Simulation summary

According to DFT (PBEsol), polar orthorhombic (Pca21) Hf0.5Zr0.5O2 with Ga on 3.12% of the cation sites and F on 1.56% of the anion sites (stress-free, one quasi-random Zr16Hf15GaO63F cell, single domain, axis 1 the long one and 3 along the polarization as counted from fluorite) (remark: not checked against measurements) has a second-order elastic constant C11 of 358 GPa, a second-order elastic constant C22 of 378 GPa, a second-order elastic constant C33 of 375 GPa, a second-order elastic constant C23 of 126 GPa, a second-order elastic constant C13 of 108 GPa and a second-order elastic constant C12 of 138 GPa.